DFT results

Task: estimate the r2SCAN+rVV10 result for Pmmn Cu3Sn(001) on I4/mmm Ba2ZrO4(001) (remark: this method failed a lab check: work of separation).
Answer: interface separation energy 1.02 J/m2

Q: What does PBE0 give for tetragonal Rb2LaNb2O7Cl (#123)?
A: The ΔEf is -2.82 eV/atom.

Task: estimate the r2SCAN+rVV10 result for monoclinic magnesium metagermanate (110) grown on monoclinic indium germanate (010).
Answer: interface separation energy 1.14 J/m2, shortest nearest-neighbour distance across the interface 2.06 angstrom and interface dipole -0.422 eV

Q: What does r2SCAN+rVV10 give for α-Co2Si(001) grown on orthorhombic potassium trisulfide (100)?
A: The shortest nearest-neighbour distance across the interface is 2.14 angstrom and the interface dipole is 0.00734 eV.